{"compound": "t-ZrO2", "system": "+1.2% uniaxial strain along [001]", "method": "RPBE", "wavenumber of the lowest-lying optical phonon at the Brillouin zone centre (negative if imaginary) [cm⁻¹]": 25.74}
{"compound": "Ga-Zr compound GaZr", "space_group": "P-6m2", "method": "PET-MAD-S 1.6 (machine-learned potential)", "wavenumber of the lowest-lying optical phonon at the Brillouin zone centre (negative if imaginary) [cm⁻¹]": 120.5}
{"compound": "yttrium gallium aluminum nitride (YGaAl2N4)", "space_group": "C2/m", "method": "PET-OMAD-S (machine-learned potential)", "wavenumber of the lowest-lying optical phonon at the Brillouin zone centre (negative if imaginary) [cm⁻¹]": 111.4}
{"compound": "magnesium zinc oxide (MgZnO2)", "space_group": "P3m1", "system": "+1% biaxial strain in the (0001) plane", "method": "PET-OMat-S (machine-learned potential)", "wavenumber of the lowest-lying optical phonon at the Brillouin zone centre (negative if imaginary) [cm⁻¹]": 135.3}
{"compound": "RbK2Mn2F7", "space_group": "I4/mmm", "system": "+1.5% biaxial strain in the (001) plane", "method": "r²SCAN", "remark": "not the ground state", "wavenumber of the lowest-lying optical phonon at the Brillouin zone centre (negative if imaginary) [cm⁻¹]": 59.58}
{"compound": "zinc-blende GaSb", "space_group": "F-43m", "system": "+3% uniaxial strain along [111]", "method": "MACE-MPA-0 (machine-learned potential)", "wavenumber of the lowest-lying optical phonon at the Brillouin zone centre (negative if imaginary) [cm⁻¹]": 191.3}
{"compound": "tin silicide (SnSi5)", "space_group": "Imm2", "system": "-1% biaxial strain in the (001) plane", "method": "GFN1-xTB (tight binding)", "wavenumber of the lowest-lying optical phonon at the Brillouin zone centre (negative if imaginary) [cm⁻¹]": 71.36}
{"compound": "Ga2SeTe2", "system": "2D slab, on the lattice of Sb2SeTe2", "method": "PET-MAD-S 1.6 (machine-learned potential)", "wavenumber of the lowest-lying optical phonon at the Brillouin zone centre (negative if imaginary) [cm⁻¹]": -96.81}